Simulation summary

crystal  theory  remark  Mg interstitial(cy) migration barrier along [001] [eV]
Mg diffusion along the Σ5 (310)[001] symmetric tilt grain boundary in fcc Cu  GGA-PBEsol  the same calculation in r2SCAN missed its lab check; may depend on the cell's width  1.44